Simulation summary

## Cu in Fm-3m, Si_Cu–Si_Cu defect pair, 108-site supercell, 4.40 Å apart, on lattice sites 4.37 Å apart, sharing 2 host neighbours
DFT-r2SCAN results
change in the relaxation volume on pairing: -0.2 Å³
largest displacement of a host atom: 0.03 Å
Bader charge of Si: 0.10 e
shortest Si-Cu distance: 2.50 Å
displacement of Si off the lattice site: 0.02 Å